Computed values

rev-vdW-DF2//r2SCAN+rVV10 gives HfCl4 adsorbed on a full inhibitor layer of butanal (bound by butanal + H* → C4H9O*; 3.0 per nm²) on hydroxylated m-ZrO<sub>2</sub>(-111) with 4.5 bridging OH/nm² (1.33 nm² surface unit cell) (remark: not checked against measurements) an E<sub>ads</sub> of the molecule (negative = bound) of -1.15 eV. PBEsol predicts that Si-doped polar orthorhombic Hf<sub>0.5</sub>Zr<sub>0.5</sub>O<sub>2</sub> (Pca2₁) with Si on 6.25% of cation sites ((111) film, 0% biaxial strain, Hf<sub>15</sub>Zr<sub>15</sub>Si<sub>2</sub>O<sub>64</sub> SQS cell, homogeneous polarization switching via Pbcm with O crossing the cation planes) (remark: the same calculation in r2SCAN+rVV10 missed its lab check; real films switch at far lower fields) has a homogeneous-switching coercive field from the path's steepest slope, forward of 18.0 MV/cm and an intrinsic E<sub>c</sub> from the steepest slope of the path (backward) of 19.7 MV/cm. HISS gives molybdenum in an interstitial position in monoclinic hafnium oxide [P2<sub>1</sub>/c] (total spin moment of 1 μB in the -1 charge state and 0 μB in the -2 charge state) a generalized coordinate change ΔQ, charge states -1/-2 of 6.22 amu^½ Å and a maximum displacement of any atom between the q = -1 and q = -2 geometries of 0.32 Å. PBEsol predicts that nickel monoaluminide (NiAl) [Pm-3m] (uniaxial tension along [100] superimposed on a constant hydrostatic pressure of 4 GPa, other stress components relaxed, stress and strain relative to the hydrostatic state) (remark: not checked against measurements; in r2SCAN an instability sets in before the peak) has an ideal tensile strength σ<sub>ideal</sub> at the first Cauchy stress maximum of 46.9 GPa and a nominal tensile strain at the stress maximum of 60 %. optB86b-vdW on r2SCAN geometries gives Cu migration by the vacancy mechanism in Ti3SiC2 [P63/mmc] (on Si's site, paired with a vacancy of Si) (remark: not checked against measurements) a solute–vacancy binding energy (positive = attractive) of -0.02 eV. transition-state theory on HSE06-D3(BJ)//r2SCAN+rVV10 predicts that bis(ethylcyclopentadienyl)ruthenium adsorbed on a full inhibitor layer of butanal (bound by butanal → C4H8O*; 0.9 per nm²) on amorphous Si3N4 with 4.3 NH2 and 4.3 NH per nm² (1.16 nm² cell) (remark: not checked against measurements; one patch of a glass that a learned potential made; the slab has a lower form; with estimated vibrations) has an Arrhenius activation energy for molecular desorption (250 °C) of 1.07 eV, a lg(k<sub>des</sub>/s⁻¹), molecular desorption, T = 150 °C of 5.5, a lg(k<sub>des</sub>/s⁻¹), molecular desorption, T = 250 °C of 7.9 and a lg(k<sub>des</sub>/s⁻¹), molecular desorption, T = 350 °C of 9.6. ωB97M-V/SMD//B3LYP-D4 with no outer waters and a literature proton hydration energy gives the aqueous equilibrium [MnO3(OH)]⁻ ⇌ [MnO4]²⁻ + H⁺ (remark: this method missed its lab check; the method's mean absolute error on like measurements is 4.1 log units) a dissociation constant (pKa, 25 °C) of 11.3 and a standard molar Gibbs energy of reaction at 25 °C of 64.3 kJ/mol. optB88-vdW//r2SCAN+rVV10 gives bis(tert-butylimido)bis(dimethylamido)molybdenum adsorbed on a full inhibitor layer of bis(dimethylamino)dimethylsilane (bound by SiMe2(NMe2)2 → SiC6H17N2* + ½ H2; 2.0 per nm²), less one molecule per cell, on clean (110) facet of Mo (1.54 nm² surface unit cell) (remark: not checked against measurements; the inhibitors move aside, over an unknown barrier) an E<sub>ads</sub> of the molecule (negative = bound) of -1.49 eV. r2SCAN predicts that tetragonal (P42/nmc) Hf0.5Zr0.5O2 with Y on 6.25% of the cation sites and compensating vacancies on 1.56% of the O sites (clamped to the polar phase's (111) plane at +1% biaxial strain, in its own lowest orientation, one quasi-random Hf15Zr15Y2O63 cell) (remark: the same calculation in r2SCAN+rVV10 missed its lab check; the tetragonal cell is distorted, and is tetragonal only on average) has an energy referenced to the polar Pca21 film of 18.1 meV per formula unit. HSE06 on r2SCAN geometries gives an O atom (bonded to 1 In, 1 Ga and 1 Zn; 3.31 Å from the defect) at interstitial H (charge -1; as a hydroxyl; nearest metals Zn at 2.3 Å, Ga at 2.5 Å, Zn at 2.6 Å, In at 2.8 Å and Zn at 2.9 Å) in amorphous indium gallium zinc oxide with an atomic ratio of In:Ga:Zn = 4:2:3 (remark: such values missed their lab check; a learned potential made the glass; it may ionize in a larger cell; metals trap two of the electrons, and in HSE06 such forms are almost never as stable as charge +1; includes a lasting rearrangement of the glass) an oxygen-17 quadrupolar coupling C_Q of 5.11 MHz. PBE0-D3(BJ) on r2SCAN+rVV10 geometries predicts that the reaction Si-C + H2O → Si-OH + H-C of one molecule with one Si-C bond in carbon-bridged OSG (SiCOH) with bridging CH<sub>2</sub>:O = 1:3 (model Si<sub>32</sub>C<sub>16</sub>O<sub>48</sub>H<sub>32</sub>) (scission of a representative 1.87 Å bond, with 2 O and 2 C around the attacked silicon and 2 H and 2 Si around the leaving carbon, whose other bonds lie 108°, 108° and 120° from it) (remark: barely checked against measurements; the glass is a bond-switching model; probably about 0.2 eV too low, to judge by coupled cluster on molecules) has an E(TS) − E(free molecule) − E(empty glass) of 1.99 eV and a reaction barrier measured from the molecule's most stable state beside the bond of 2.37 eV. transition-state theory on rev-vdW-DF2//r2SCAN+rVV10 predicts that the reaction [C4H7O]* + Ru(tmm)(CO)3 → [C4H7O]Ru(tmm)(CO)2* + CO (Ru(tmm)(CO)3 = tricarbonyl(trimethylenemethane)ruthenium) at a full inhibitor layer of butanal (bound by butanal → C4H7O* + ½ H2; 3.8 per nm²), less one molecule per cell, on bare Ru(0001) (1.57 nm² cell, gas at 10 Pa) (remark: not checked against measurements; from a constrained structure, not a true saddle; with estimated vibrations) has a log10 of the backward rate constant (s⁻¹) at 250 °C of 6.9 and a log10 γ (γ = reaction probability per collision) at 250 °C of -4.1. r2SCAN+rVV10 on r2SCAN geometries gives a single Mo impurity atom in a borosilicate glass of composition four B to 15 Si (charge q = +1, average of all cells) (remark: not checked against measurements; the glass is a bond-switching model) an effective migration barrier over 10 Å, measured from the lowest site of 0.63 eV. ωB97M-V//ωB97X-D3(BJ) predicts that gaseous BMe2(AsH3) (name: (arsine)dimethylboron) (remark: not checked against measurements) has a VDE of the rearranged anion of 3.16 eV. rev-vdW-DF2//r2SCAN+rVV10 predicts that the etch step (*Ge)(*Si)SiF2 → the surface without it + SiF2(g) (SiF2 leaving; once the site has reacted with 1 F2; Ge in place of one of the site's Si neighbours) on Si(100)-(2×1) surface with every surface dimer terminated by one F per atom (surface unit cell of 1.18 nm²) (remark: r2SCAN+rVV10 missed its lab check on barriers; no saddle was found) has an activation barrier of 2.43 eV and a max_(i<j) (E<sub>j</sub> − E<sub>i</sub>) along the reaction path, including desorption of 2.43 eV. HSE06 on r2SCAN geometries gives an O atom (bonded to 1 In, 1 Ga and 1 Zn; 3.44 Å from the defect) at an O vacancy holding one H (charge -1; as H on metal; the missing O was bonded to 1 In, 1 Ga and 1 Zn; nearest metals Ga at 1.8 Å, Zn at 2.1 Å, In at 2.3 Å, Zn at 2.9 Å and Zn at 3.2 Å) in low-density amorphous InGaZnO<sub>4</sub> (5.24 g/cm³) (remark: such values missed their lab check; a learned potential made the glass; it may ionize in a larger cell; metals trap two of the electrons, and in HSE06 such forms are almost never as stable as charge +1) an oxygen-17 quadrupolar coupling C_Q of 4.04 MHz. r2SCAN+rVV10 predicts that one Cs atom on suspended graphene containing a single C vacancy (adsorption site, 71-atom periodic sheet) has a Φ (atom side) of 2.87 eV. ωB97M-V//ωB97X-D3(BJ) predicts that the ionizing electron–Ni(C<sub>2</sub>H<sub>4</sub>)(CO) collision producing Ni(C<sub>2</sub>H<sub>4</sub>) + CO⁺ + 2e in the gas phase (remark: not checked against measurements) has a minimum energy thermochemically required for the reaction at 0 K of 16.01 eV. r2SCAN-D4//ωB97X-D3(BJ) gives gaseous LuF2 (name: lutetium difluoride) (remark: not checked against measurements) a vertical ionization energy of 7.12 eV, an IE_ad of 6.99 eV, an electron affinity (vertical) of 1.20 eV, an adiabatic electron affinity of 1.22 eV and an anion VDE of 1.29 eV. ωB97M-V/C-PCM//B3LYP-D4 gives Si–H bond oxidation in SiHF<sub>2</sub>-H by aqueous H<sub>2</sub>O<sub>2</sub> (microsolvated by 3 additional H2O, c(etchant) = 1 mol/L, oxidation in multiple steps) (remark: this method missed its lab check) a maximum Gibbs energy rise from the reactants or any minimum to a later transition state at 25 °C of 88.1 kJ/mol and a log10 of the Eyring rate constant per bond (s⁻¹) at 25 °C and 1 M etchant of -2.6. transition-state theory on rev-vdW-DF2//r2SCAN+rVV10 (no better than guessing on published processes) predicts that the initial uptake of (2,4-dimethylpentadienyl)(ethylcyclopentadienyl)ruthenium after the inhibitor bis(dimethylamino)dimethylsilane (100 Pa; a layer with a one-molecule gap in each cell wherever it stays) on bare Ru(0001) vs. a-SiO<sub>2</sub> (4.1 OH/nm²) (P<sub>prec</sub> = 10 Pa) (remark: this method missed its lab check on sticking probabilities; first steps on ideal surfaces, not a film's selectivity; one patch of a glass that a learned potential made; the slab has a lower form; this approach missed its lab check on selectivity; uptake on Ru(0001) may be too high; uptake on SiO2 is rough) has a log10 uptake rate on Ru(0001) minus log10 uptake rate on SiO<sub>2</sub> at 150 °C of 13.8 and a log10 uptake rate on Ru(0001) minus log10 uptake rate on SiO<sub>2</sub> at 250 °C of 10.9. B2GP-PLYP-D3(BJ)//ωB97X-D3(BJ) predicts that gaseous SbOCl (name: chlorooxoantimony) (remark: not checked against measurements) has a vertical ionization energy of 10.53 eV, an IE_ad of 10.13 eV, an electron affinity (vertical) of 1.57 eV, an adiabatic electron affinity of 1.86 eV and an anion VDE of 1.92 eV. rev-vdW-DF2 gives CCHCHCHCC* → CCHCHCHC* + C* on Rh(211) (remark: not checked against measurements) a surface reaction energy ΔE, each adsorbate in its own cell of -0.65 eV. ωB97M-V//r2SCAN+rVV10 gives the reaction Ga* + F* + Si(CH3)3(OCH3)(g) → Ga(OCH3)* + SiF(CH3)3(g) at a top Ga atom (originally bonded to 5 F) on GaF<sub>3</sub>(01-12), fivefold site (surface unit cell of 2.01 nm²) (remark: not checked against measurements) a reaction energy of the ligand's uptake of -0.80 eV.